DFT results

PBEsol + Boltzmann transport with a constant mean free path predicts that lanthanum rhodium arsenide (LaRhAs) (space group I41md, No. 109) (r2SCAN structure) (remark: the same calculation in r2SCAN missed its lab check; a component's sign depends on the scattering that is assumed) has a weak-field ordinary Hall coefficient at 295 K with the magnetic field along the a axis of 4.04 ×10⁻¹⁰ m³/C, an ordinary Hall coefficient R0 in the low-field limit (T = 295 K, H ∥ c, negative for electrons) of 0.291 ×10⁻¹⁰ m³/C and an orientation-averaged normal Hall coefficient at 295 K (low field, negative for n-type conduction) of 2.79 ×10⁻¹⁰ m³/C.

r²SCAN+rVV10 predicts that a single Pd adatom at a close-packed step of W(110) (remark: the slab's magnetism may be an artefact) has a distance to the closest W atom at the foot of the step of 2.58 Å, a Bader net atomic charge at the bottom of the step of -0.57 e and a magnitude of the Hirshfeld spin moment at the step's foot of 0.00 μB.

HSE06 (partly with r²SCAN force constants) + T-matrix and Boltzmann transport gives F at the C position (F(C)) in beta-SiC (charge +3, no free-carrier scattering, 1e20 defects/cm³, 300 K, relaxation-time approximation) (remark: the same calculation in r2SCAN missed its lab check on dopants that give free carriers; the defect's scattering is probably a little low; rough, as a distortion around the defect is nearly unstable) a 50% accumulation frequency of the lattice thermal conductivity of 4.2 THz and a cutoff phonon mean free path for 50% accumulation of κ_lat of 290 nm.

harmonic transition-state theory on RPBE//rev-vdW-DF2 gives the surface reaction CH4_ads → CH3_ads + H_ads on NiSi(111), Ni/Si termination a base-10 logarithm of the forward reaction rate constant in s⁻¹ at 200 °C of -3.5, a base-10 logarithm of the forward reaction rate constant in s⁻¹ at 300 °C of -1.1, a base-10 logarithm of the forward reaction rate constant in s⁻¹ at 400 °C of 0.6, a log₁₀(k_−1/s⁻¹), reverse step, per site with θ = 1 for each reacting adsorbate, T = 300 °C of -5.5 and a log10 of the reaction probability per incident gas molecule at 300 °C of -14.3.

PBE0-D3(BJ)/SMD//B3LYP-D4 predicts that Ge–Si bond scission in Ge(SiH3)(OH)2-SiH3, a molecular model of SiGe, via acidic hydrolysis with H3O⁺ in water (3 further explicit waters, etchant at 1 mol/L, an alternative to the lowest path found, dissociative path) (remark: this method missed its lab check; rough, as a constrained structure stands in for a saddle; probably too high, as the hydronium must stay beside the bond; ωB97M-V's barriers for Ge and SiGe are far above those from measured etch rates) has a largest free energy barrier at 25 °C measured from the reactants or any preceding minimum of 194.2 kJ mol⁻¹.

r²SCAN ΔSCF predicts that P on In's site in zinc-blende InP (space group F-43m) (charge +2, atom: In with 4 P at 2.54 to 2.68 Å, 4.1 Å from the defect) (remark: such values missed their lab check, which had only other elements; one k-point can split like atoms by about 0.3 eV) has an In 3d BE shift vs. pristine crystal of 0.57 eV, an initial-state contribution to the In 3d core-level shift relative to the perfect crystal of 0.58 eV and a final-state term of the In 3d CLS (referenced to the defect-free bulk) of -0.01 eV.

TASK on r²SCAN geometries gives Ta-doped InGaZnO4 (R3m, 25% of Zn sites substituted, 3.1×10²¹ cm⁻³) (crystal with Ga and Zn in separate layers, periodic array of neutral dopants, at the undoped r2SCAN lattice, site symmetry m, no spin-orbit coupling) (remark: not checked against measurements; another form is close in energy, and other methods may prefer it; dopant states pin the Fermi level, so the carrier count is an estimate) a M_tot per dopant of 1.58 μB, an on-site magnetic moment of tantalum of 1.03 μB and a magnetic moment μNN on the neighbors of Ta of -0.04 μB.

PBEsol + Landauer transport predicts that Co_Al substitution at the Σ3 (111)[1-10] STGB in CsCl-type RuAl (1.62 solute atoms per nm²) (remark: the same calculation in r2SCAN missed its lab check on pure metals' clean boundaries; what a magnetic solute adds depends strongly on the functional; may not be converged) has a ΔRA relative to the clean boundary of 0.27 fΩ m², a specific resistance (resistance × area) of 1.76 fΩ m², a mean reflection coefficient for electrons of 70.9 % and a specific Landauer conductance (per unit area) of 0.4021 ×10¹⁵ S/m².

B2GP-PLYP-D3(BJ)//ωB97X-D3(BJ) gives gaseous Rh(thd) (name: (2,2,6,6-tetramethyl-3,5-heptanedionato)rhodium) (remark: not checked against measurements; a ground state's spin is unsure) a vertical ionization energy of 6.81 eV, an adiabatic ionization energy of 6.68 eV, an EA_adiab of 0.58 eV and a vertical detachment energy (VDE) of the anion of 0.63 eV.

rev-vdW-DF2 predicts that Ge in place of one Ni atom 4.4 Å below the Ni-terminated δ-Ni2Si(100) surface (axes b < a < c) (remark: this method missed its lab check on pure metals; the clean slab may be magnetic) has an incorporation energy of Ge in place of Ni with respect to crystalline Ge and ferromagnetic crystalline Ni of 2.25 eV.

r²SCAN+rVV10 gives Si2Cl6 adsorbed on the clean, buckled-dimer Si(100)-p(2×2) surface (coverage 0.85 per nm², intact) (remark: this method missed its lab check; at best metastable, as a reacted form is lower in r2SCAN+rVV10) an E_ads (negative for stable adsorption) of -1.14 eV.

r²SCAN+rVV10 predicts that initially clean β-Si3N4(10-10) with 2.3 N/nm² replaced by Cl (3 Cl per N) (1.32 nm² cell) (remark: a rebuilt layer, which a real surface needn't reach) has a broken back-bond count per simulation cell of 3.

transition-state theory on optB88-vdW//r²SCAN+rVV10 predicts that the reaction HfCp(NMe2)3 → C11H22HfN3* + H* (by C-H scission; HfCp(NMe2)3 = (cyclopentadienyl)tris(dimethylamido)hafnium) at a full inhibitor layer of pyridine (bound by pyridine → C5H4N* + ½ H2; 4.7 per nm²) on Cu (111), bare (1.48 nm² cell, gas at 10 Pa) (remark: not checked against measurements; the inhibitors move aside, over an unknown barrier; with estimated vibrations) has an Arrhenius activation energy of the reaction from the adsorbed state at 250 °C of 2.63 eV, a log10 k_fwd (k_fwd in s⁻¹, adsorbed reactant) at 250 °C of -12.6 and a log10 γ (γ = reaction probability per collision) at 250 °C of -24.9.

r²SCAN with semicore states predicts that an O atom (bonded to 3 In at 2.06 to 2.13 Å) in amorphous InGaZnO_x (In/Ga/Zn molar ratio 10/1/1) (defect-free, quenched sample 1) (remark: such values missed their lab check; a learned potential made the glass) has a ¹⁷O quadrupolar coupling constant C_Q of 4.34 MHz.

r²SCAN+rVV10 predicts that BF3 adsorbate on a clean NiAl(110) substrate (coverage 1.08 per nm², intact) has a shortest B-Ni bond length between adsorbate and surface of 2.07 Å, a shortest F-Al bond length between adsorbate and surface of 1.90 Å and a largest B-F bond length change, adsorbed minus free molecule of 0.200 Å.

CCSD(T)//ωB97X-D3(BJ) predicts that the gas-phase dissociative ionization e⁻ + AsH(OMe) → As(OMe)⁺ + H + 2 e⁻ (remark: not checked against measurements) has a thermodynamic threshold energy at 0 K of 10.82 eV.

RPBE on r²SCAN geometries gives Ru diffusion via vacancies in titanium boride (TiB2) (space group P6/mmm, No. 191) (on Ti's site, paired with a vacancy of Ti) (remark: not checked against measurements; activation energies built on it missed their lab check) a migration barrier within the (001) plane of 5.48 eV, an upper bound on the 3D migration barrier of 8.53 eV and a maximum saddle-point energy of the dopant-moving jumps, with the lowest dopant–vacancy pair as zero of 5.15 eV.

RPBE + Boltzmann transport predicts that D022 NbPd3 (space group I4/mmm) (remark: the same calculation in r2SCAN missed its lab check) has a phonon-limited electrical resistivity along a at 295 K of 12.3 micro-ohm cm, a phonon-limited electrical resistivity along c at 295 K of 22.7 micro-ohm cm and an orientationally averaged phonon-limited resistivity at 295 K of 14.6 micro-ohm cm.

optB86b-vdW on r²SCAN geometries predicts that Na migration by the vacancy mechanism in Ru (space group P63/mmc) (on Ru's site, paired with a vacancy of Ru) (remark: the same calculation in r2SCAN missed its lab check on differences between solutes) has a Q with thermal equilibrium vacancies of 4.62 eV and a Q at fixed vacancy concentration of 1.69 eV.

HSE06 on r²SCAN geometries predicts that a Zn atom (neighbours O at 1.94, 1.97, 2.00, 2.23 and 2.45 Å; nearest metal Zn at 2.82 Å; 5.32 Å from the defect) at an O vacancy holding one H (charge 0; as H on metal; the missing O was bonded to 1 In, 1 Ga and 2 Zn; nearest metals Ga at 1.8 Å, Zn at 2.3 Å, In at 2.5 Å, Zn at 2.5 Å and Ga at 3.4 Å) in amorphous InGaZnO_x (In/Ga/Zn molar ratio 1/1/2) (remark: a learned potential made the glass; this form is never the stable one in HSE06) has a spin-up minus spin-down s-electron count in the atomic PAW sphere of 0.002 electrons, a p component of the local spin magnetization in the PAW sphere of 0.003 electrons and a l = 2 spin population in the atom's PAW augmentation sphere of 0.002 electrons.

PBE0-D3(BJ) gives the gas-phase reaction TeEtCl → TeCl + Et (remark: spin-orbit coupling is treated only roughly) a BDE at 298 K of 210.2 kJ mol⁻¹ and a reaction entropy ΔSr (298 K, 1 bar) of 162 J/(mol K).

PBEsol (partly with r²SCAN force constants) + T-matrix and Boltzmann transport predicts that Sn at the Zn position (Sn(Zn)) in zinc indium gallium oxide (ZnInGaO4) (space group R3m, No. 160) (ordered model, charge +2, no free-carrier scattering, 1e20 defects/cm³, averaged over directions) (remark: the same calculation in r2SCAN missed its lab check on dopants that give free carriers; the defect's scattering is probably a little low; the real, disordered material conducts heat much less well) has a LTC at 300 K with the defect modelled solely by changes in interatomic force constants of 21.2 W m⁻¹ K⁻¹.

HISS predicts that fluorine substituting for oxygen in amorphous indium gallium oxide with In:Ga = 1:5 (mean over sites, Fermi level at the conduction band minimum, against ½F2 and ½O2) (remark: a learned potential made the glass; not checked against measurements; some of its traps are shallow in r2SCAN, and may ionise in a larger cell) has an E_form, charge state -1 of 0.51 eV.

r²SCAN+rVV10 gives Mg-doped polar orthorhombic HfO2 (Pca2₁) with Mg on 3.12% of cation sites and charge-compensating vacancies on 1.56% of O sites ((001) film at -1% biaxial strain, one quasi-random Hf31MgO63 cell) an effective coordination of Mg atoms of 5.7, a mean bond length around Mg of 2.100 Å, an effective coordination of Hf atoms of 6.7, a mean bond length around Hf of 2.120 Å, an effective coordination of O atoms of 3.4 and a mean bond length around O of 2.119 Å.